Computed values

Ir5Pt in No. 123 by HSE12s → V/N 14.1 Å³ per atom
Cs3KAu2AsP in No. 6 by DFT (PBEsol) (remark: without LO-TO splitting) → highest optical phonon frequency at Γ 296 cm⁻¹
MnBeZn2O4 in No. 121, -2.4% uniaxial strain along [110], other dimensions held by DFT (PBEsol) → frequency of the lowest Γ-point optical mode (negative values denote imaginary frequencies) 126.9 cm⁻¹
Ta3TiC2Sn2 in No. 156 by DFT (PBEsol) → frequency of the lowest Γ-point optical mode (negative values denote imaginary frequencies) 60.55 cm⁻¹, phonon-limited in-plane resistivity ρab at 300 K 16.32 μΩ cm, ρph(300 K) along c 75.54 μΩ cm, e-ph coupling constant 1.098, electron mean free path λ (300 K) 6.304 nm
SnSi6C in No. 6, -2.25% biaxial strain in the (100) plane, other dimensions held by DFT (PBEsol) (remark: doubtful) → frequency of the lowest Γ-point optical mode (negative values denote imaginary frequencies) 26.80 cm⁻¹
Ta2AgAl in I4/mmm by r2SCAN meta-GGA → phonon-limited in-plane resistivity ρab at 300 K 10.49 μΩ cm, ρph(300 K) along c 34.26 μΩ cm, e-ph coupling constant 0.360, electron mean free path λ (300 K) 9.105 nm
Mo3PtGeSi3 in No. 99 by AM05 (remark: doubtful: it includes the strain energy of another functional's geometry) → formation energy from the elements -0.26 eV/atom
Na2BaSnCl6 in No. 146 by B3LYP+SOC → C33 21.00 GPa, C44 8.80 GPa, VRH Poisson's ratio 0.311, longitudinal wave speed cL in a polycrystal 3.109 km s⁻¹, polycrystalline transverse sound velocity 1.627 km s⁻¹, Debye temperature ΘD from the average sound velocity 172.2 K
In3P2As in No. 44 by r2SCAN meta-GGA → formation energy from the elements -0.38 eV/atom
barium monoselenide (BaSe) in No. 194 by DFT (PBEsol) → calculated band gap Eg 1.56 eV [expt.: BaSe (phase not stated): band gap = 3.42 eV (2 K, indirect, X-Γ)]
rubidium germyl (RbGeH3) in No. 11 by r2SCAN meta-GGA → V/N 18.9 Å³ per atom
MgAuAl in No. 63 by r²SCAN+D3(BJ) (remark: doubtful: it includes the strain energy of another functional's geometry) → formation energy from the elements -0.45 eV/atom
Ga3AlN4 in No. 215, +1.6% biaxial strain in the (001) plane by r2SCAN meta-GGA (remark: without LO-TO splitting) → highest optical phonon frequency at Γ 701 cm⁻¹
AgCu2SbTe4 in I-42m, -0.75% biaxial strain in the (110) plane by r2SCAN meta-GGA → V/N 29.3 Å³ per atom
Ta2MoIr in No. 123 by HSE06 hybrid DFT → formation energy from the elements -0.48 eV/atom
Ti2WAl3 in No. 65 by HSEsol+SOC → calculated band gap Eg 0.00 eV
ScInSe3 in P21/m by DFT (PBEsol) → formation energy from the elements -1.09 eV/atom
Ga4AlP4As in No. 44, -0.8% biaxial strain in the (010) plane by r2SCAN meta-GGA (remark: without LO-TO splitting) → highest optical phonon frequency at Γ 461 cm⁻¹
GaAlB2N4 in No. 38, -0.8% biaxial strain in the (001) plane by DFT (PBEsol) → strain energy Es 1.690 meV per atom, average of the two in-plane principal stresses (tension taken as positive) -3.950 GPa
Zr2CAs in No. 194, on the lattice of Ti2CAs by r2SCAN meta-GGA → mean nearest-neighbor separation 2.298 angstrom, mean distance between the zirconium site and the 3 closest atoms 2.209 angstrom
Li2AlBSe4 in No. 82 by r2SCAN meta-GGA → V/N 20.6 Å³ per atom
Rh3Al5 in No. 187 by optB86b-vdW → formation energy from the elements -0.58 eV/atom
SrSb2HfO6 in No. 146 by HSE06 hybrid DFT → frequency of the lowest Γ-point optical mode (negative values denote imaginary frequencies) 19.67 cm⁻¹
KTaAs2 in No. 122 by DFT-LDA → calculated Eg (direct) 0.782 eV
Ca3W2N6 in No. 139, -1.2% biaxial strain in the (001) plane by HSE06 hybrid DFT → electronic DOS in a window of about ±0.4 eV centered on the Fermi energy 0.056 states/eV per atom, strain energy Es 4.521 meV per atom, average of the two in-plane principal stresses (tension taken as positive) -4.519 GPa
Ba2ZrTiO6 in Fm-3m, -0.75% uniaxial strain along [111] by DFT (PBEsol) → calculated Eg (direct) 2.356 eV
Rb4SeTe in No. 166 by HLE16 (remark: doubtful) → hole conductivity effective mass (directional harmonic mean) 4.747 m_0
Hf2RhPt3 in No. 99 by MACE-MPA-0 (machine-learned potential) → frequency of the lowest Γ-point optical mode (negative values denote imaginary frequencies) 33.75 cm⁻¹
Ir2SbAsTe2 in No. 6 by HSE06 hybrid DFT (remark: doubtful) → calculated band gap Eg 0.34 eV
MgSnZn2Te4 in I-4 by DFT (PBEsol) → εs 14.1
Au2In2CuSb in No. 160 by DFT (PBEsol) → V/N 21.8 Å³ per atom
Rb2HgSnTe4 in I-42m by DFT (PBEsol) → shear modulus (VRH average) 8.16 GPa, aggregate Young's modulus Y (VRH) 21.18 GPa, C11 29.81 GPa, C12 11.66 GPa, C13 8.38 GPa